a (100)-oriented ordered In0.5Al0.5Se surface in C2/c, no. 15 (film 12.0 angstroms in thickness) was studied in MACE-MPA-0 (machine-learned potential), where its surface formation energy equals 0.09 J/m².